Simulation summary

## cubic gold (Au) (Fm3̄m), freestanding 2.38 nm (111) film, 10 ML, T = 300 K, I ∥ [101̄]
RPBE on rescaled r2SCAN geometries results
remark: not checked against measurements
G_ball/W (ΔE_F = -0.2 eV): 26.4 G₀/nm
G_ball/W (ΔE_F = -0.1 eV): 26.7 G₀/nm
G_ball/W (ΔE_F = +0.1 eV): 27.6 G₀/nm
G_ball/W (ΔE_F = +0.2 eV): 27.9 G₀/nm

## OH-terminated amorphous InGaZnO₄ (6.9 OH nm⁻²), reaction O-H* + BCl3 → O-BCl2* + HCl (first ligand exchange), simulation box cross-sectional area: 1.16 nm2
rev-vdW-DF2//r2SCAN+rVV10 results
remark: not checked against measurements; one patch of a glass that a learned potential made
ΔE from infinitely separated reactants to infinitely separated products for the best of the sites tested: -1.17 eV

## NH₂/NH-terminated β-Si₃N₄(0001) (6.0 NH₂ nm⁻², 6.0 NH nm⁻²), reaction N-SiH2Cl* + NH3 → N-SiH2(NH2)* + HCl (co-reactant's ligand exchange; following N-H* + SiH2Cl2 → N-SiH2Cl* + HCl; the grafted Si is bonded to one NH of the surface), slab model with a 1.50 nm² lateral cell
rev-vdW-DF2//r2SCAN+rVV10 results
remark: r2SCAN+rVV10 missed its lab check on barriers
barrier height referenced to the adsorbed state: 0.53 eV
E_TS − E(separated reactants): 0.24 eV
backward barrier from an intermediate: 0.30 eV
max(E_j − E_i) over all states i and later states j of the reaction path, including the desorbed state: 0.88 eV

## a-InGaZnO (In:Ga:Zn = 1:1:2), O atom (bonded to 2 In, 1 Ga and 1 Zn; 3.37 Å from the defect) at an O vacancy holding two H (charge +2; as one H on metal and a hydroxyl; the missing O was bonded to 2 In and 2 Zn; nearest metals Zn at 1.8 Å, In at 2.1 Å, In at 2.4 Å, Zn at 3.0 Å and Ga at 3.4 Å)
HSE06 on r2SCAN geometries results
remark: such values missed their lab check; a learned potential made the glass; the sign means little, as η is near 1
nuclear quadrupole coupling constant C_Q of ¹⁷O: -2.09 MHz

## amorphous SiO2 with 4.1 OH per nm², band of the Si-O stretch of OH bonded to Si (mixed with the motion of the slab's own bonds; the higher in wavenumber of 2 such; one mode per cell) at the reacting site before the step O-H* + Si2Cl6 → O-Si(SiCl3)Cl2* + HCl (SiCl3 = trichlorosilyl), 1.5 nm² cell
rev-vdW-DF2 results
remark: not checked against measurements; one small patch, and a learned potential made the glass
infrared band strength per cell for out-of-plane polarisation: 48 km/mol

## Si DB with Si_2O backbonding near the interface of HfO₂/SiO₂/Si(001), 0.5 Å into the Si from interface 4, the lower (001) face of Si against SiO2, total charge 0, reaction: Si-H + H2S → Si-SH + H2
r2SCAN + harmonic transition-state theory results
remark: one path at one site in one model; the products have a lower arrangement; only H's modes are counted; no tunnelling; not checked against measurements
KIE (k_H/k_D) of the reverse reaction at 125 °C: 1.8
KIE (k_H/k_D) of the reverse reaction at 400 °C: 1.6

## gas-phase reaction Sc(iBu)3 → Sc(iBu)2 + iBu
CCSD(T)//PBE0-D3(BJ) results
remark: not checked against measurements
bond strength as the dissociation enthalpy at T = 298 K: 313.7 kJ mol⁻¹

## C grain-boundary diffusion in the Σ = 11 (113)[11̄0] symmetric tilt GB of FCC Rh
r²SCAN results
remark: this method missed its lab check
segregation energy, E_seg, with respect to the most stable bulk site in Rh (negative for attraction): -0.30 eV